| Compound | Symmetry | Theory | Reflectance trough wavelength [nm] | Minimum reflectance of the dip [%] |
|---|---|---|---|---|
| cubic Al1 Cu1 Ni1 Sc1 | F-43m | r2SCAN | 410 | 34 |
| Mg6Ga5Al | Immm | r2SCAN | 570 | 70 |
| tetragonal Au1 Cr2 V3 | P4/mmm | r2SCAN | 600 | 54 |
| Mg2IrGa | P63/mmc | r2SCAN | 670 | 42 |